Simulation summary

## Mn$_2$O$_3$(SeO$_4$) [P$\bar{3}$]
r²SCAN+U+rVV10 results
remark: the magnetic order is undecided
largest local moment: 2.52 μ_B
saturation magnetic polarisation J$_s$: 0.58 T
ferromagnetic stabilization energy relative to the lowest competing magnetic order: 0.0 meV per magnetic atom

## BaCO3 [R3m]
r²SCAN+rVV10 results
formation enthalpy: -2.5 eV/atom
lab value: BaCO3 (witherite, Pnma): formation enthalpy -1216.3 kJ/mol (298 K)

## RhBi$_3$ [Pnma]
DFT (r2SCAN) results
magnetization M: 0.0 μB per atom

## Na$_2$ZnSiO$_4$ (sodium zinc orthosilicate) [Pc]
DFT (r2SCAN) results
G-modulus: 35 GPa
Young's modulus E: 91 GPa

## KGaTi2O6 [Cmcm]
r²SCAN+rVV10 results
formation enthalpy: -2.9 eV/atom

## Hf$_2$Si$_2$AsTe [Pmna]
DFT (r2SCAN) results
magnetization M: 0.0 μB per atom

## CaAlAs [P4/nmm]
r²SCAN+rVV10 results
ρ$_{calc}$: 3.17 g/cm³
cohesive energy: 3.76 eV/atom
density of states at the Fermi level: 0.254 per eV per atom

## NiHf$_{11}$O$_{24}$ [P$\bar{1}$]
DFT (r2SCAN) results
average volume per atom: 11 Å^3/atom